Computed values

According to r²SCAN+rVV10, a fully strained (unrelaxed in-plane) epitaxial Pt layer on Ta(110) has a lower principal misfit strain (positive if stretched) (against its own fcc (111)) of -3.1 %, a higher principal misfit strain (positive if stretched) (against its own fcc (111)) of 18.7 % and a biaxial misfit strain (positive if stretched) (against bcc (110) at the same volume per atom) of 5.7 %.
At the r²SCAN+rVV10 level, a fully strained (unrelaxed in-plane) epitaxial Mo layer on Ti(0001) shows a lower principal misfit strain (positive if stretched) (against its own bcc (110)) of -6.8 %, a higher principal misfit strain (positive if stretched) (against its own bcc (110)) of 14.1 % and a biaxial misfit strain (positive if stretched) (against fcc (111) at the same volume per atom) of 4.6 %.
At the r²SCAN+rVV10 level, a fully strained (unrelaxed in-plane) epitaxial Rh layer on V(110) shows a lower principal misfit strain (positive if stretched) (against its own fcc (111)) of -9.3 %, a higher principal misfit strain (positive if stretched) (against its own fcc (111)) of 11.1 % and a biaxial misfit strain (positive if stretched) (against bcc (110) at the same volume per atom) of -1.0 %.
At the r²SCAN+rVV10 level, a fully strained (unrelaxed in-plane) epitaxial W layer on Mg(0001) shows a lower principal misfit strain (positive if stretched) (against its own bcc (110)) of 0.5 %, a higher principal misfit strain (positive if stretched) (against its own bcc (110)) of 23.1 % and a biaxial misfit strain (positive if stretched) (against fcc (111) at the same volume per atom) of 12.8 %.
At the r²SCAN+rVV10 level, Mo grown pseudomorphically on monolayer WSe2 shows a lower principal misfit strain (positive if stretched) (against its own bcc (110)) of 5.0 %, a higher principal misfit strain (positive if stretched) (against its own bcc (110)) of 28.6 % and a biaxial misfit strain (positive if stretched) (against fcc (111) at the same volume per atom) of 17.8 %.
At the r²SCAN+rVV10 level, a fully strained (unrelaxed in-plane) epitaxial V layer on Co(0001) shows a lower principal misfit strain (positive if stretched) (against its own bcc (110)) of -17.2 %, a higher principal misfit strain (positive if stretched) (against its own bcc (110)) of 1.4 % and a biaxial misfit strain (positive if stretched) (against fcc (111) at the same volume per atom) of -7.0 %.
At the r²SCAN+rVV10 level, a fully strained (unrelaxed in-plane) epitaxial Nb layer on Os(0001) shows a lower principal misfit strain (positive if stretched) (against its own bcc (110)) of -17.1 %, a higher principal misfit strain (positive if stretched) (against its own bcc (110)) of 1.5 % and a biaxial misfit strain (positive if stretched) (against fcc (111) at the same volume per atom) of -6.9 %.
According to r²SCAN+rVV10, a fully strained (unrelaxed in-plane) epitaxial Co layer on Ta(110) has a lower principal misfit strain (positive if stretched) (against its own hcp (0001)) of 9.2 %, a higher principal misfit strain (positive if stretched) (against its own hcp (0001)) of 33.7 % and a biaxial misfit strain (positive if stretched) (against bcc (110) at the same volume per atom) of 19.3 %.
At the r²SCAN+rVV10 level, a fully strained (unrelaxed in-plane) epitaxial Os layer on Ta(110) shows a lower principal misfit strain (positive if stretched) (against its own hcp (0001)) of -1.5 %, a higher principal misfit strain (positive if stretched) (against its own hcp (0001)) of 20.6 % and a biaxial misfit strain (positive if stretched) (against bcc (110) at the same volume per atom) of 8.7 %.
According to r²SCAN+rVV10, a fully strained (unrelaxed in-plane) epitaxial Mo layer on Mg(0001) has a lower principal misfit strain (positive if stretched) (against its own bcc (110)) of 1.1 %, a higher principal misfit strain (positive if stretched) (against its own bcc (110)) of 23.8 % and a biaxial misfit strain (positive if stretched) (against fcc (111) at the same volume per atom) of 13.4 %.
At the r²SCAN+rVV10 level, a fully strained (unrelaxed in-plane) epitaxial Rh layer on Ta(110) shows a lower principal misfit strain (positive if stretched) (against its own fcc (111)) of 0.4 %, a higher principal misfit strain (positive if stretched) (against its own fcc (111)) of 23.0 % and a biaxial misfit strain (positive if stretched) (against bcc (110) at the same volume per atom) of 9.6 %.